Calculated properties

HSE predicts that a two-dimensional (2D) nanosheet of Sb₃Se₄ (remark: doubtful) has a WF of 4.55 eV. r²SCAN+SOC predicts that a (100) slab of Ca₂Sc₂Sb₂P [I4/mmm, tetragonal] (t_film = 7.2 Å) has a WF of 3.31 eV. HSEsol gives the (100) surface of MgZn2Al2 [I4/mmm] (11.6 Å film) a WF of 4.36 eV. r²SCAN gives the (100) surface of WPtNi [I4mm] (5.4 Å film) a WF of 4.76 eV. HSE gives the (010) surface of ScCoTiSi2 [C2/m] (3.9 Å film) a WF of 4.15 eV. v2-sregTM gives a two-dimensional (2D) nanosheet of NbS₂ [P6̄m2, hexagonal] (thickness of 4 layers) a WF of 6.22 eV. r²SCAN predicts that a (001) slab of LaIr₄B₄ [P4₂/n, tetragonal] (t_film = 5.9 Å) has a WF of 4.28 eV. r²SCAN+SOC predicts that the (101) surface of RhCu4Zn5 [P4/mmm] (8.7 Å film) has a WF of 4.29 eV. GGA-PBEsol predicts that a (110) slab of Y₃Pd₂Al [P4/mmm, tetragonal] (t_film = 4.9 Å) has a WF of 3.09 eV. optPBE-vdW gives a (010) slab of Y₂IrGe [P2₁/m, monoclinic] (t_film = 8.2 Å) a WF of 3.75 eV. GGA-PBEsol predicts that a (010) slab of MnFe₃Co₂ [Cmmm, orthorhombic] (t_film = 11.9 Å) has a WF of 4.95 eV. r²SCAN+D3(BJ) gives a (001) slab of Nb₄SbSe₈ [F4̄3m, cubic] (t_film = 15.8 Å) a WF of 4.84 eV.